DFT results

LaFe4Sb12 (Im-3) by PBEsol (remark: doubtful) => DOS near E_F (about ±0.4 eV) 0.372 states/eV per atom
NbWMo2S8 (Pmm2) by GFN1-xTB (tight binding) => DOS near E_F (about ±0.4 eV) 0.364 states/eV per atom
Cu2Al3 (P-3m1), under +1.6% of biaxial strain in the (0001) plane by PBE => DOS near E_F (about ±0.4 eV) 0.295 states/eV per atom
PtSn4 (C2/c), neutral missing platinum atom, 30-atom cell by PBE => DOS near E_F (about ±0.4 eV) 0.399 states/eV per atom
GeSSe (P-3m1) by LDA => DOS near E_F (about ±0.4 eV) 0.203 states/eV per atom
LiMg7 (P-6m2), substitutional silicon on the magnesium site (site 1 of 4), 1 in 28 by PBEsol => DOS near E_F (about ±0.4 eV) 0.402 states/eV per atom
Si3CGe2 (I-4m2), substitutional aluminum on the silicon site (next to 4 Ge), 16.7% Al by r2SCAN (remark: doubtful) => DOS near E_F (about ±0.4 eV) 0.181 states/eV per atom
WCo2Ni2Si7 (R3m), Ga substituting for Si (next to 1 Co, 3 Ni, 3 Si and 3 W), 14.3% Ga by PBEsol => DOS near E_F (about ±0.4 eV) 0.282 states/eV per atom
WC-type NbN (P-6m2), neutral H interstitial, 36-atom cell by PW91 => DOS near E_F (about ±0.4 eV) 0.098 states/eV per atom
NiCu2Zn (P4/mmm), neutral Cu vacancy, 32-atom cell by PBE => DOS near E_F (about ±0.4 eV) 0.339 states/eV per atom
HfZrN2 (P-6m2), Se substituting for N, 25% Se by LDA => DOS near E_F (about ±0.4 eV) 0.417 states/eV per atom
WN (10-10) (P6_3mc), 5.0 Å film by LDA (remark: doubtful) => DOS near E_F (about ±0.4 eV) 0.781 states/eV per atom
GaAlNAs (Pmm2), C substituting for N, 12.5% C by PBE => DOS near E_F (about ±0.4 eV) 0.176 states/eV per atom
GeSi14C (P3m1) by PBEsol => DOS near E_F (about ±0.4 eV) 0.075 states/eV per atom
FeAl2B6 (R-3m) by PBEsol => DOS near E_F (about ±0.4 eV) 0.201 states/eV per atom, DOS spin polarization near E_F 28.16 %, maximum spin magnetic moment on a single atom 1.934 Bohr magnetons
TiRuGe (P4/nmm), substitutional zinc on the germanium site, 1 in 8 by PBEsol => DOS near E_F (about ±0.4 eV) 0.584 states/eV per atom